First-principles data

[r2SCAN] Hf3V8Mo (space group P3m1): mean Bader charge (Hf) = 1.02 e, mean Bader charge (V) = -0.29 e, mean Bader charge (Mo) = -0.73 e
[r2SCAN] YbAl2Si2 (space group P-3m1): mean Bader charge (Yb) = 1.40 e, mean Bader charge (Al) = 1.84 e, mean Bader charge (Si) = -2.54 e
[r2SCAN] KLiCu2Se2 (space group P-3m1): mean Bader charge (K) = 0.79 e, mean Bader charge (Li) = 0.89 e, mean Bader charge (Cu) = 0.21 e, mean Bader charge (Se) = -1.05 e
[r2SCAN] Ca2Rh2B (space group C2/c): mean Bader charge (Ca) = 1.28 e, mean Bader charge (Rh) = -1.25 e, mean Bader charge (B) = -0.06 e